formula & space group & method & result \\
\hline
CeGdH$_2$Br$_4$ & P-6m2 & r2SCAN+rVV10 & mean Bader basin volume V$_{Bader}$ of Ce 18.8 Å3; mean Bader basin volume V$_{Bader}$ of Gd 16.2 Å3; mean Bader basin volume V$_{Bader}$ of H 7.8 Å3; mean Bader basin volume V$_{Bader}$ of Br 34.4 Å3 \\
K$_2$SrOsO$_5$ & Immm & DFT (r2SCAN) & mean Bader basin volume V$_{Bader}$ of K 18.9 Å3; mean Bader basin volume V$_{Bader}$ of Sr 17.8 Å3; mean Bader basin volume V$_{Bader}$ of Os 9.7 Å3; mean Bader basin volume V$_{Bader}$ of O 14.4 Å3 \\
HfTiSn & P4/nmm & DFT (r2SCAN) & mean Bader basin volume V$_{Bader}$ of Hf 17.8 Å3; mean Bader basin volume V$_{Bader}$ of Ti 14.0 Å3; mean Bader basin volume V$_{Bader}$ of Sn 30.0 Å3 \\
PbGa$_4$S$_7$ & Pc & DFT (r2SCAN) & mean Bader basin volume V$_{Bader}$ of Pb 30.7 Å3; mean Bader basin volume V$_{Bader}$ of Ga 12.4 Å3; mean Bader basin volume V$_{Bader}$ of S 28.9 Å3 \\